Calculated properties

a-SiCaOxNy (Si:Ca = 89:11, O:N = 48:52); r2SCAN+rVV10 (remark: a learned potential made the glass; this method failed its lab check; its conductivities tend to be low); AF thermal conductivity at 300 K 1.08 W/m-K; thermal diffusivity at 300 K 0.546 mm²/s
amorphous ZrTiO4; r2SCAN+rVV10 (remark: a learned potential made the glass); cv (harmonic, 100 K) 0.198 J/(g K); cv (harmonic, 150 K) 0.321 J/(g K); cv (harmonic, 200 K) 0.419 J/(g K); cv (harmonic, 250 K) 0.492 J/(g K); cv (harmonic, 300 K) 0.546 J/(g K); cv (harmonic, 400 K) 0.614 J/(g K)
a-Ta0.51Al0.31Nb0.18O2.19; r2SCAN+rVV10 (remark: a learned potential made the glass); κ_min (Cahill-Pohl, 300 K) 0.85 W/m-K; Cahill-Pohl lower limit to the thermal conductivity at high T 0.93 W/m-K; longitudinal wave velocity 4.45 km s⁻¹; shear sound velocity 2.51 km s⁻¹
amorphous Al54Si23Sr23 oxide; a learned potential; ρ_mass 3.122 g cm⁻³; atomic density 72.097 atoms/nm³; mean cationic coordination number 4.780
a-Si0.11As0.31Se0.31S0.27; r2SCAN+rVV10 (remark: a learned potential made the glass); cv (harmonic, 500 K) 0.403 J/(g K); cv (harmonic, 600 K) 0.408 J/(g K)
a-SiAlOxNy (Si:Al = 77:23, O:N = 86:14); a learned potential; ρ_mass 2.450 g cm⁻³; atomic density 73.370 atoms/nm³; mean cationic coordination number 4.032
amorphous Zr37La31Al25Si7 oxide; r2SCAN+rVV10 (remark: a learned potential made the glass; this method failed its lab check; its conductivities tend to be low); Allen–Feldman thermal conductivity κAF at T = 100 K 0.416 W/m-K; Allen–Feldman thermal conductivity κAF at T = 150 K 0.581 W/m-K; Allen–Feldman thermal conductivity κAF at T = 200 K 0.700 W/m-K; Allen–Feldman thermal conductivity κAF at T = 250 K 0.783 W/m-K; Allen–Feldman thermal conductivity κAF at T = 400 K 0.913 W/m-K; Allen–Feldman thermal conductivity κAF at T = 500 K 0.953 W/m-K
a-Sn–O (33.3 at.% Sn and 66.7 at.% O), interstitial Cu (Cu_i); HSE06 (remark: this method missed its lab check; a learned potential made the glass); standard deviation over sites of the vertical charge transition level above the VBM, charge +3 to +2 0.38 eV; standard deviation over sites of the vertical charge transition level above the VBM, charge +1 to +2 0.55 eV
amorphous Hf60Ti40 oxide; r2SCAN+rVV10 (remark: a learned potential made the glass); cv (harmonic, 500 K) 0.419 J/(g K); cv (harmonic, 600 K) 0.434 J/(g K)
amorphous Hf82Ta18 oxide; r2SCAN+rVV10 (remark: a learned potential made the glass; this method failed its lab check; its conductivities tend to be low); Allen–Feldman thermal conductivity κAF at T = 600 K 0.969 W/m-K
a-Ge0.5Te0.23S0.27; r2SCAN+rVV10 (remark: a learned potential made the glass); dens. 4.61 g cm⁻³
amorphous Ta59Zr41 oxide; r2SCAN+rVV10 (remark: a learned potential made the glass); mass density ρm 6.828 g cm⁻³; Young's modulus 105.956 GPa; mean cationic coordination number ⟨CN⟩ 5.951; bond length averaged over all bonds 2.036 Å; formation energy relative to the pure elements -3.253 eV atom⁻¹
amorphous Co41B24Al20Fe15; r2SCAN (remark: a learned potential made the glass); dens. 6.62 g cm⁻³
a-Hf–O (33.3 at.% Hf and 66.7 at.% O), O self-interstitial (O_i), averaged over sites, EF = E_VBM, relative to O2 molecules; r2SCAN (remark: the same calculation in HSE06 failed its lab check; a learned potential made the glass); defect formation energy (q = +1) 0.41 eV; defect formation energy (q = 0) 0.67 eV; defect formation energy (q = -1) 1.86 eV; defect formation energy (q = -2) 2.67 eV
a-In0.64Zn0.36O1.32; r2SCAN+rVV10 (remark: a learned potential made the glass; this method failed its lab check; its conductivities tend to be low); Allen–Feldman thermal conductivity κAF at T = 100 K 0.478 W/m-K; Allen–Feldman thermal conductivity κAF at T = 150 K 0.621 W/m-K; Allen–Feldman thermal conductivity κAF at T = 200 K 0.717 W/m-K; Allen–Feldman thermal conductivity κAF at T = 250 K 0.781 W/m-K; Allen–Feldman thermal conductivity κAF at T = 400 K 0.876 W/m-K; Allen–Feldman thermal conductivity κAF at T = 500 K 0.903 W/m-K
amorphous Al70Mg20Ti10 oxide; r2SCAN (remark: a learned potential made the glass); DC dielectric constant 9.373
a-Sn0.44In0.21Ga0.18Al0.17O1.72; r2SCAN+rVV10 (remark: a learned potential made the glass); average Born effective charge of Al 2.91 e; average Born effective charge of Ga 3.05 e; average Born effective charge of In 3.29 e; average Born effective charge of O -2.03 e; average Born effective charge of Sn 4.01 e
amorphous ZrO2, O vacancy; HSE06 (remark: this method missed its lab check; a learned potential made the glass; only 6 of 12 sites gave a value); standard deviation over sites of the vertical charge transition level above the VBM, charge +1 to 0 0.12 eV
amorphous Si16Te84; r2SCAN+rVV10 (remark: a learned potential made the glass); dens. 5.12 g cm⁻³
a-Ta0.5La0.35Hf0.15O2.075; r2SCAN with HSE06's shift (remark: a learned potential made the glass); calculated Tauc gap 4.975 eV; n (λ = 633 nm) 2.074
a-C–H (57 at.% C and 43 at.% H, density 1.752 g/cm³); r2SCAN+rVV10 (remark: a learned potential made the glass); κ_min (Cahill-Pohl, 300 K) 1.8 W/m-K; Cahill-Pohl lower limit to the thermal conductivity at high T 2.9 W/m-K; longitudinal wave velocity 8.90 km s⁻¹; shear sound velocity 4.83 km s⁻¹
a-MgSiTaOxNy (Mg:Si:Ta = 55:37:8, O:N = 92:8); r2SCAN (remark: a learned potential made the glass); energy of formation (E_form) -2.767 eV atom⁻¹
a-Ta0.56Ti0.44O2.28; r2SCAN+rVV10 (remark: a learned potential made the glass); dens. 6.27 g cm⁻³
a-Sn0.45In0.42Zn0.13O1.66; r2SCAN+rVV10 (remark: a learned potential made the glass); cv (harmonic, 100 K) 0.167 J/(g K); cv (harmonic, 150 K) 0.243 J/(g K); cv (harmonic, 200 K) 0.302 J/(g K); cv (harmonic, 250 K) 0.345 J/(g K); cv (harmonic, 300 K) 0.377 J/(g K); cv (harmonic, 400 K) 0.416 J/(g K)
a-Ge0.15Te0.1Se0.75; r2SCAN with HSE06's shift (remark: a learned potential made the glass; this method failed a lab check: Tauc gap, between like materials); calculated Tauc gap 1.364 eV
amorphous Ge47Se53; r2SCAN+rVV10 (remark: a learned potential made the glass); mass density ρm 4.691 g cm⁻³; Young's modulus 27.506 GPa; average coordination number 2.930; bond length averaged over all bonds 2.475 Å; formation energy relative to the pure elements -0.138 eV atom⁻¹
amorphous Si2N2O, interstitial Ag; HSE06 (remark: this method failed its lab check in oxides; a learned potential made the glass); standard deviation of the (+1/0) trap level above EV among sites 0.45 eV; standard deviation of the (0/-1) trap level above EV among sites 0.72 eV; standard deviation of the (+1/-1) trap level above EV among sites 0.46 eV
a-La0.39Si0.36Al0.25O1.68; r2SCAN+rVV10 (remark: a learned potential made the glass); cv (harmonic, 500 K) 0.579 J/(g K); cv (harmonic, 600 K) 0.605 J/(g K)
a-Y–O (40 at.% Y and 60 at.% O), As substituting for Y (AsY), site-to-site average; HSE06 (remark: this method missed its lab check; a learned potential made the glass; only 2 of 5 sites gave a value); ε_vert(+2→+1) − E_VBM 4.79 eV; vertical transition level (+2 → +1), depth below the conduction band minimum 0.41 eV
a-AlSiOxNy (Al:Si = 63:37, O:N = 71:29); HSE06 (remark: a learned potential made the glass); calculated band gap including tail states 4.365 eV
a-Ge–As–Se (30 at.% Ge, 40 at.% As and 30 at.% Se); r2SCAN+rVV10 (remark: a learned potential made the glass); ion-clamped dielectric constant 11.5; relative permittivity εr (static) 15.9
amorphous Si95Ti5 oxide; r2SCAN+rVV10 (remark: a learned potential made the glass; the cells have voids; this method failed its lab check; its conductivities tend to be low); Allen–Feldman thermal conductivity κAF at T = 100 K 0.469 W/m-K; Allen–Feldman thermal conductivity κAF at T = 150 K 0.651 W/m-K; Allen–Feldman thermal conductivity κAF at T = 200 K 0.776 W/m-K; Allen–Feldman thermal conductivity κAF at T = 250 K 0.867 W/m-K; Allen–Feldman thermal conductivity κAF at T = 400 K 1.03 W/m-K; Allen–Feldman thermal conductivity κAF at T = 500 K 1.09 W/m-K